DFT (r2SCAN) predicts that MgZnO2 in space group Pmc2₁ doped to 2.6×10²¹ cm⁻³ with Ga on the Mg sublattice (12.5% of sites) (ordered alloy, periodic dopants in charge state q = 0, undoped lattice parameters from r2SCAN) (remark: the same calculation in HSE06 missed its lab check) has a change in the electron optical mass on including SOC (rigid bands of the undoped host filled with as many electrons) of 0.0 %.

DFT (r2SCAN) predicts that Ia-3 In2O3 containing 1.9×10²¹ Ce atoms/cm³ in place of 6.25% of the In atoms (neutral periodic dopants (6 O neighbours), undoped r2SCAN lattice, 2 site symmetry) (remark: the same calculation in HSE06 missed its lab check; another form is close in energy, and other methods may prefer it; dopant states pin the Fermi level, so the carrier count is an estimate) has a change in the electron optical mass on including SOC (rigid bands of the undoped host filled with as many electrons) of 0.0 %.

DFT (r2SCAN) gives beryllium-doped germanium (Fd-3m) with a substitutional dopant concentration of 3.4×10²⁰ cm⁻³ (0.781 at.%) (periodic array of neutral dopants, at the undoped r2SCAN lattice, conduction band edge taken at L) (remark: the same calculation in HSE06 missed its lab check) a change in m_opt with SOC relative to without SOC (undoped host, RBA, matched hole density) of 14 %.

DFT (r2SCAN) gives C-substituted BAs (F-43m, 1.56% C occupancy on the As site, 5.7×10²⁰ cm⁻³) (regularly spaced neutral dopants, constrained to the pristine r2SCAN cell) (remark: the same calculation in HSE06 missed its lab check) a change in m_opt with SOC relative to without SOC (undoped host, RBA, matched hole density) of 14 %.

DFT (r2SCAN) predicts that wurtzite-phase CdSe (P6_3mc) with an I concentration of 4.9×10²⁰ cm⁻³ (2.78% of the Se sites) (neutral dopants in a periodic supercell, undoped r2SCAN+rVV10 lattice parameters) (remark: the same calculation in HSE06 missed its lab check) has a change in the electron optical mass on including SOC (rigid bands of the undoped host filled with as many electrons) of 0.0 %.

DFT (r2SCAN) gives Hf-substituted InP (F-43m, 3.12% Hf occupancy on the In site, 6.1×10²⁰ cm⁻³) (neutral dopants in a periodic supercell, undoped r2SCAN+rVV10 lattice parameters) (remark: the same calculation in HSE06 missed its lab check; dopant states pin the Fermi level, so the carrier count is an estimate) a change in the electron optical mass on including SOC (rigid bands of the undoped host filled with as many electrons) of 0.0 %.

DFT (r2SCAN) gives InAlP2:Be (P-4m2, [Be] = 6.8×10²⁰ cm⁻³, 6.25% of Al sites) (ordered alloy, periodic dopants in charge state q = 0, undoped lattice parameters from r2SCAN) (remark: the same calculation in HSE06 missed its lab check) a change in m_opt with SOC relative to without SOC (undoped host, RBA, matched hole density) of 3 %.

DFT (r2SCAN) gives Hg-substituted GaAs (F-43m, 3.12% Hg occupancy on the Ga site, 6.9×10²⁰ cm⁻³) (regularly spaced neutral dopants, constrained to the pristine r2SCAN cell) (remark: the same calculation in HSE06 missed its lab check) a change in m_opt with SOC relative to without SOC (undoped host, RBA, matched hole density) of 23 %.

DFT (r2SCAN) predicts that GaP (F-43m) with Cd on 1.56% of the Ga sites (3.9×10²⁰ cm⁻³) (periodic array of neutral dopants, at the undoped r2SCAN lattice) (remark: the same calculation in HSE06 missed its lab check) has a change in m_opt with SOC relative to without SOC (undoped host, RBA, matched hole density) of 7 %.